Computed values

* Y8SbTe4Se3 in R-3m, S substituting for Te (site 1 of 2), 1 in 8: HSE06 density of states within about 0.4 eV of the Fermi level 0.373 states/eV per atom
* Al2AsGa2Sb3 in Cm, No. 8, neutral vacancy on the Sb sublattice (V_Sb) (site 5 of 6), 48-site supercell: r2SCAN mean outward shift of the defect site's first shell of neighbours -0.481 Å, largest shift of a host atom 0.634 Å
* CN2TiZr2 in P3m1, No. 156, Zr-site Hf (Hf_Zr) (next to 3 C and 3 N), 1 out of 8: vdW-DF-cx (remark: doubtful: it includes the strain energy of another functional's geometry) substitution energy -0.1 eV
* Zr2Pt9Sn in P4/mmm, Cu substituting for Pt (site 2 of 4), 1 in 18: PET-OMat-S (machine-learned potential) substitution energy 1.1 eV
* scheelite SrWO4 in I41/a, Hf substituting for W, 25% Hf: r2SCAN+rVV10 net spin moment of the cell 2 μB
* Ga3IrTa2 in P63/mmc, No. 194, Ta-site Ti (Ti_Ta), 1 out of 12: PBEsol density of states within about 0.4 eV of the Fermi level 0.517 states/eV per atom
* Cl6LiNa2Sc in R3, No. 146, neutral vacancy on the Sc sublattice (V_Sc), 40-site supercell: mBJ net spin moment of the cell 3 μB, largest spin moment on one atom 0.523 μB
* Al7Ni5Rh2 in P2/m, No. 10: LAK density of states within about 0.4 eV of the Fermi level 0.433 states/eV per atom